Calculated properties

LAK gives TiCo2Ni [P4/mmm] (in the FeCo2Ni lattice) (remark: doubtful) an electronic DOS in a window of about ±0.2 eV centered on the Fermi energy of 0.474 states/eV per atom, a Fermi velocity averaged over the Fermi surface of 3.405 10⁵ m/s, a near-E_F spin polarization of -84.53 % and a largest single-site spin moment (m_max) of 1.291 Bohr magnetons. MS2 gives BaCaTi2O6 [P4mm] (ε_[110] = +2%, uniaxial) an electron effective mass m* of 0.71 m₀. PET-OMat-S (machine-learned potential) predicts that InGa2BSb4 [Pmm2] has a lowest zone-center optical phonon frequency (negative if imaginary) of 38.75 cm^-1. rev-vdW-DF2 gives InGaAsSb [Pmm2] a V/N of 29.9 Å3/atom. vdW-DF-cx gives Ge2SiC [Pmm2] an electronic DOS in a window of about ±0.2 eV centered on the Fermi energy of 0.148 states/eV per atom. PBEsol gives CdHgSSe [R3m] (+1.6% uniaxial strain along [0001]) a strain averaged over the two transverse directions of -0.494 %. PBEsol gives PbSrTi2O6 [P4mm] a lowest zone-center optical phonon frequency (negative if imaginary) of -68.76 cm^-1, a mean clamped-ion dielectric constant of 6.995, a static refractive index n(0) averaged over directions of 2.645 and a signed birefringence (n_ε − n_ω) of -0.118. Measurements on Pb0.5Sr0.5TiO3 (alloy) find a refractive index of 2.27 (film, at 532 nm). PBEsol predicts that thortveitite-type scandium disilicate (+3% (001) biaxial strain, out-of-plane dimension fixed) (remark: doubtful: the differences between the cells may be largely numerical noise or rounding) has an electron effective mass m* of 2.12 m₀. PBEsol predicts that CoPd3 [P4/mmm] (in the CoNi3 lattice) (remark: doubtful) has a total magnetic moment per atom of 0.30 μB/atom. As measured, unstrained CoPd3 (phase not stated) has a saturation moment per atom of 0.84 μB. MACE-MPA-0 (machine-learned potential) gives gold [Fm-3m] a bulk modulus B of 135 GPa. Experimentally, it has a bulk modulus of 167 GPa (fcc, commercial purity). PBE predicts that CsInPb2F6 [R3] has an E_f of -2.30 eV per atom. PBE gives CdMnS2 [P-3m1] (remark: not the ground state) a total magnetic moment per atom of 1.25 μB/atom. r2SCAN predicts that PdNiSi [P3m1] (remark: doubtful: it relaxed to a cell whose proportions differ from the given one's by over 8%) has a V/N of 13.2 Å3/atom. EAM (force field) predicts that CoAg2Cu2 [R3m] has a lowest zone-center optical phonon frequency (negative if imaginary) of 47.97 cm^-1. r2SCAN gives BaPbSr2Hf4O12 [I4/mmm] (+1% (001) biaxial strain, out-of-plane dimension fixed) an electron effective mass m* of 0.82 m₀. PBEsol gives BaCaGa2Bi2 [P2/m] (-1.2% uniaxial strain along [100]) an electronic DOS in a window of about ±0.2 eV centered on the Fermi energy of 0.355 states/eV per atom, a total energy per atom referenced to zero strain of 0.622 meV per atom and a uniaxial normal stress (compression negative) of -0.463 GPa. PBE predicts that Pb2SbVO6 [Amm2] (under biaxial strain of +2.25% in the (100) plane) (remark: doubtful) has a computed electronic band gap of 1.57 eV. PBEsol gives Nb2Mo2Ge3Si5 [Amm2] a V/N of 14.4 Å3/atom. PET-MAD-S 1.6+D3(BJ) (machine-learned potential) predicts that SnGeSSe3 [Pm] (under biaxial strain of +0.8% in the (001) plane) has a V/N of 23.9 Å3/atom. PBE predicts that CdHg5Te6 [C2] (under biaxial strain of +2% in the (001) plane) has a computed min. direct gap of 0.744 eV. HSE06@PBE predicts that BiF3 [Pnma] (-1.5% biaxial strain in the (001) plane) has a computed electronic band gap of 5.91 eV. SevenNet-0 (machine-learned potential) gives Al3BN2As2 [Pmm2] (remark: doubtful: it relaxed to a cell whose proportions differ from the given one's by over 8%) a V/N of 13.7 Å3/atom. PBEsol gives an ultrathin sheet of Hf2TiS3Se3 an ionization energy of 5.67 eV. PBE predicts that InGaP2 [P-4m2] has an E_f of -0.30 eV per atom.